First-principles data

Q: What does r²SCAN give for a pair made of an Y-on-Hf substitution and a N-on-O substitution (Y_Hf–N_O) in o-HfO2 [Pca2_1, #29] (charge +1, at a 3-fold site of O, C1 symmetry, local vibrational mode: the only one, mainly a stretch of O-N) (remark: its lab check passed, but had no case like this)?
A: The change in harmonic vibrational frequency on ¹⁵N labelling of the ¹⁴N atom of the defect is -19.6 cm^-1 and the ¹⁶O → ¹⁸O isotope shift of the harmonic frequency for an O atom 1.38 Å from the defect N atom is -25.0 cm^-1.

Q: What does r2SCAN on HSE06 geometries give for a pair made of an interstitial Cu atom and a Zr-on-Si substitution (Cu_i–Zr_Si) in α-quartz SiO2 (charge +2, spin 1/2, about C1 symmetry, nucleus: Cu with 4 O at 1.88 to 2.28 Å, part of the defect and with the most spin) (remark: not checked against measurements; the sign means little, as η is near 1)?
A: The e²Qq/h for ⁶³Cu is 61.3 MHz.